First-principles data

With DFT-PBE, we obtain for InNb3 in Fm-3m a ΔE_mix vs. Im-3m Nb and Im-3m In of 114.7 meV per atom. With DFT-PBEsol, we obtain for In3Nb in Fm-3m (remark: doubtful: the cell and its end members may not have kept one structure) a ΔE_mix vs. Im-3m Nb and Im-3m In of 506.8 meV per atom. Calculations on NbIn in Pm-3m with PET-OMAD-S (machine-learned potential) yield a ΔE_mix vs. Im-3m Nb and Im-3m In of 223.1 meV per atom.